Simulation summary

Crystal; Case; Method; Remark; Result
(101)-oriented alpha-cristobalite SiO2 with a silanol number of 4.9 OH/nm2 (all single silanols); "reaction La-O-H* + Ti(OMe)4 → La-O-Ti(OMe)3* + MeOH (next cycle's ligand exchange; following O-H* + LaCp3 → O-La(C5H5)2* + CpH and then O-La(C5H5)2* + H2O → O-La(C5H5)(OH)* + CpH and then O-La(C5H5)(OH)* + H2O → O-La(OH)2* + CpH; the grafted La is bonded to two O and two OH of the surface), computational cell spanning 1.63 nm^2"; transition-state theory on HSE06-D3(BJ)//r2SCAN+rVV10; "r2SCAN+rVV10 missed its lab check on barriers; the products lie above the transition state; the starting surface has a lower form"; "log10 of the first-order rate constant in s⁻¹ for barrier crossing from the adsorbed state at 100 °C 3.6; log10 of the first-order rate constant in s⁻¹ for barrier crossing from the adsorbed state at 200 °C 5.5; log10 of the first-order rate constant in s⁻¹ for barrier crossing from the adsorbed state at 300 °C 6.7; log10 of the first-order rate constant in s⁻¹ for barrier crossing from the adsorbed state at 400 °C 7.6"
MgO(100) clean surface; "reaction Si2Cl6 → SiCl3* + SiCl3* (dissociative adsorption; SiCl3 = trichlorosilyl), 1.41 nm² simulation cell"; transition-state theory on HSE06-D3(BJ)//r2SCAN+rVV10; r2SCAN+rVV10 missed its lab check on barriers; "log10 k_IS→TS (k in s⁻¹, IS = start of the path) at 100 °C 3.6; log10 k_IS→TS (k in s⁻¹, IS = start of the path) at 200 °C 5.4; log10 k_IS→TS (k in s⁻¹, IS = start of the path) at 300 °C 6.6; log10 k_IS→TS (k in s⁻¹, IS = start of the path) at 400 °C 7.4"
hydrogen-passivated Si(100)-2×1 surface with one H bonded to each dimer Si atom; reaction Si-H* + Al(OMe)3 → Si-Al(OMe)2* + MeOH (ligand exchange on a hydrogen-ended surface), computational cell spanning 1.18 nm^2; transition-state theory on rev-vdW-DF2//r2SCAN+rVV10; "not checked against measurements; the products lie above the transition state"; "log10 of the first-order rate constant in s⁻¹ for barrier crossing from the adsorbed state at 100 °C 2.2; log10 of the first-order rate constant in s⁻¹ for barrier crossing from the adsorbed state at 200 °C 4.5; log10 of the first-order rate constant in s⁻¹ for barrier crossing from the adsorbed state at 300 °C 6.0; log10 of the first-order rate constant in s⁻¹ for barrier crossing from the adsorbed state at 400 °C 7.1"
hydroxylated α-Al2O3(0001), with 15.3 bridging OH per nm²; reaction O-H* + Mn(EtCp)2 → O-Mn(EtCp)* + EtCpH (first ligand exchange), 1.37 nm² cell; transition-state theory on ωB97M-V//r2SCAN+rVV10; "r2SCAN+rVV10 missed its lab check on barriers; crowded by its periodic images"; "log₁₀ of the first-order rate constant for reaction from the adsorbed state, in s⁻¹, at 100 °C -0.9; log₁₀ of the first-order rate constant for reaction from the adsorbed state, in s⁻¹, at 200 °C 2.1; log₁₀ of the first-order rate constant for reaction from the adsorbed state, in s⁻¹, at 300 °C 4.0; log₁₀ of the first-order rate constant for reaction from the adsorbed state, in s⁻¹, at 400 °C 5.4"
β-Si3N4(0001) with 6.0 NH2 and 6.0 NH per nm²; "reaction N-Si(NCO)3* + NH3 → N-Si(NCO)2(NH2)* + HNCO (co-reactant's ligand exchange; following N-H* + Si(NCO)4 → N-Si(NCO)3* + HNCO; the grafted Si is bonded to one NH of the surface), 1.50 nm² cell"; transition-state theory on rev-vdW-DF2//r2SCAN+rVV10; "r2SCAN+rVV10 missed its lab check on barriers; a higher saddle may lie on the way; the products lie above the transition state"; "log10 of the first-order rate constant in s⁻¹ for barrier crossing from the adsorbed state at 300 °C 7.8; log10 of the first-order rate constant in s⁻¹ for barrier crossing from the adsorbed state at 400 °C 8.3"
hydroxylated anatase TiO2(001), with 4.7 terminal OH per nm²; "reaction O-H* + O-Ti(OtBu)3* → (O)2Ti(OtBu)2* + tBuOH (later ligand exchange; following O-H* + Ti(OtBu)4 → O-Ti(OtBu)3* + tBuOH; the grafted Ti is bonded to one O and one OH of the surface), 1.28 nm² cell"; transition-state theory on RPBE//r2SCAN+rVV10; r2SCAN+rVV10 missed its lab check on barriers; "lg(k/s⁻¹) at 100 °C 10.5; lg(k/s⁻¹) at 200 °C 11.0; lg(k/s⁻¹) at 300 °C 11.3; lg(k/s⁻¹) at 400 °C 11.6"
Ge(001)-(2×1):H surface, apart from the reacting sites; "reaction C3H7* → H* + C3H6(g) (β-hydride elimination; the group's β H atom goes to the Ge atom that bore the alkyl) at the two atoms of one dimer (Ge-C3H7 and Ge-H), 2.56 nm² simulation cell"; transition-state theory on HSE06-D3(BJ)//r2SCAN+rVV10; not checked against measurements; "lg(k/s⁻¹) at 300 °C -14.7; lg(k/s⁻¹) at 400 °C -10.5; lg(k/s⁻¹) at 500 °C -7.3"
otherwise clean AlAs(110) surface; "reaction CH3* → CH2* + H* (decomposition of an adsorbed fragment; the group's H moves to a surface Al atom that is two bonds from its site, and its C atom bonds to a surface As atom that is bonded to its site) at two bonded surface atoms (Al-CH3 and As-H), computational cell spanning 1.36 nm^2"; transition-state theory on r2SCAN+rVV10; this method missed its lab check on barriers; "log₁₀[k(400 °C)/s⁻¹] for the barrier-crossing step -9.3; log₁₀[k(550 °C)/s⁻¹] for the barrier-crossing step -5.3; log₁₀[k(700 °C)/s⁻¹] for the barrier-crossing step -2.6"
clean InAs(001)-β2(2×4); reaction H2O(g) → OH* + H* (dissociative adsorption) at the two atoms of one dimer (bare As and bare As), topmost dimer, cell area 2.96 nm²; transition-state theory on HSE06-D3(BJ)//r2SCAN+rVV10; "r2SCAN+rVV10 missed its lab check on barriers; a higher saddle may lie on the way; the adsorbed state is at another site"; "log₁₀ of the first-order rate constant for reaction from the adsorbed state, in s⁻¹, at 400 °C -7.0; log₁₀ of the first-order rate constant for reaction from the adsorbed state, in s⁻¹, at 550 °C -3.4; log₁₀ of the first-order rate constant for reaction from the adsorbed state, in s⁻¹, at 700 °C -0.8"
Cl-covered Ru(10-10) (1.1 Cl atoms per nm² on the terrace); etch step *RuO2 + *Cl → RuO2Cl(g) (the Ru is an adatom, and takes Cl from the terrace), in-plane supercell area: 0.92 nm2; transition-state theory on RPBE//r2SCAN+rVV10; "not checked against measurements; its electronic state is in doubt; r2SCAN+rVV10's magnetism here may be an artefact; the products lie above the transition state"; "log10[k(25 °C)/s⁻¹] for crossing the barrier 4.2; log10[k(250 °C)/s⁻¹] for crossing the barrier 7.9; log10[k(600 °C)/s⁻¹] for crossing the barrier 9.8"
otherwise clean 2×2-reconstructed InP(111)A; reaction H* + H* → H2(g) (recombinative desorption) at two bonded surface atoms (In-H and P-H), 1.80 nm² simulation cell; transition-state theory on rev-vdW-DF2//r2SCAN+rVV10; "r2SCAN+rVV10 missed its lab check on barriers; a higher saddle may lie on the way"; "lg(k/s⁻¹) at 400 °C 2.8; lg(k/s⁻¹) at 550 °C 4.7; lg(k/s⁻¹) at 700 °C 6.0"
otherwise clean InN(11-20); "reaction CH3* → CH2* + H* (decomposition of an adsorbed fragment; the group's H moves to a surface N atom that is three or more bonds from its site, and its C atom bonds to a surface In atom that is two bonds from its site) at two bonded surface atoms (In-CH3 and N-H), 1.40 nm² cell"; transition-state theory on r2SCAN+rVV10; this method missed its lab check on barriers; "lg(k/s⁻¹) at 400 °C 3.3; lg(k/s⁻¹) at 550 °C 5.0; lg(k/s⁻¹) at 700 °C 6.3"
bare germanium (001) wafer surface, 2×1 reconstructed; "reaction PH3(g) → PH2* + H* (dissociative adsorption; PH2 goes to the B atom and H to the Ge atom) at the two atoms of one dimer (bare Ge and bare B), 2.56 nm² simulation cell"; transition-state theory on HSE06-D3(BJ)//r2SCAN+rVV10; r2SCAN+rVV10 missed its lab check on barriers; "log₁₀ of the first-order rate constant for reaction from the adsorbed state, in s⁻¹, at 300 °C 5.2; log₁₀ of the first-order rate constant for reaction from the adsorbed state, in s⁻¹, at 400 °C 6.3; log₁₀ of the first-order rate constant for reaction from the adsorbed state, in s⁻¹, at 500 °C 7.2"
bare silicon (001) wafer surface, 2×1 reconstructed; "reaction Bi (second layer) + Si (top layer) → Bi (top layer) + Si (second layer) (direct exchange between the top two layers; the two bonded atoms swap places directly, with no adatom or vacancy to help), 2.36 nm² simulation cell"; transition-state theory on RPBE//r2SCAN+rVV10; not checked against measurements; "log10(k/s⁻¹) from an intermediate at 400 °C 9.4; log10(k/s⁻¹) from an intermediate at 600 °C 10.3; log10(k/s⁻¹) from an intermediate at 800 °C 10.9; log10(k/s⁻¹) from an intermediate at 1000 °C 11.2"
(110) surface of MgF2; ligand transfer F* + HCOOH → HCOO* + HF, which hands HCOO to a top Mg atom (originally bonded to 5 F), in-plane supercell area: 1.58 nm2; transition-state theory on r2SCAN+rVV10; "this method missed its lab check on barriers; a lower path may exist"; "log10 of the first-order rate constant in s⁻¹ for reaction of the adsorbed reactant at 150 °C -1.6; log10 of the first-order rate constant in s⁻¹ for reaction of the adsorbed reactant at 250 °C 1.1; log10 of the first-order rate constant in s⁻¹ for reaction of the adsorbed reactant at 350 °C 2.9"
bare Ta(110) surface; reaction Ni(CO)4 → Ni(CO)3* + CO* (dissociative adsorption), 1.23 nm² simulation cell; transition-state theory on r2SCAN+rVV10; this method missed its lab check on barriers; "log₁₀ of the first-order rate constant for reaction from the adsorbed state, in s⁻¹, at 100 °C 4.7; log₁₀ of the first-order rate constant for reaction from the adsorbed state, in s⁻¹, at 200 °C 6.4; log₁₀ of the first-order rate constant for reaction from the adsorbed state, in s⁻¹, at 300 °C 7.6; log₁₀ of the first-order rate constant for reaction from the adsorbed state, in s⁻¹, at 400 °C 8.4"
hydrogen-passivated Si0.5Ge0.5(100)-2×1 surface with a single H bonded to every dimer atom; "etch step (*Si)GeF3 + HF(g) + H2O(g) → *SiH + GeF4(g) + H2O(g) (HF breaking the last Ge-Si back bond, with H2O as the proton's relay; once the site has reacted with 2 HF), at the Ge atom initially coordinated to three F at 1.73, 1.75 and 1.75 Å and one Si at 2.39 Å, breaking the 2.39 Å bond, 1.22 nm² supercell"; transition-state theory on r2SCAN+rVV10; "this method missed its lab check on barriers; a lower path may exist; one random arrangement of the alloy"; "base-10 logarithm of the first-order rate constant in s⁻¹ for reaction of the adsorbed reactant at 25 °C -25.4; base-10 logarithm of the first-order rate constant in s⁻¹ for reaction of the adsorbed reactant at 250 °C -9.9; base-10 logarithm of the first-order rate constant in s⁻¹ for reaction of the adsorbed reactant at 600 °C -1.7"
a-InGaZnO4 (6.9 OH/nm²); reaction O-H* + GaCl3 → O-GaCl2* + HCl (first ligand exchange), computational cell spanning 1.16 nm^2; transition-state theory on HSE06-D3(BJ)//r2SCAN+rVV10; "r2SCAN+rVV10 missed its lab check on barriers; one patch of a glass that a learned potential made; the products lie above the transition state"; "log10 of the first-order rate constant in s⁻¹ for barrier crossing from the adsorbed state at 100 °C -2.9; log10 of the first-order rate constant in s⁻¹ for barrier crossing from the adsorbed state at 200 °C 0.4; log10 of the first-order rate constant in s⁻¹ for barrier crossing from the adsorbed state at 300 °C 2.5; log10 of the first-order rate constant in s⁻¹ for barrier crossing from the adsorbed state at 400 °C 4.0"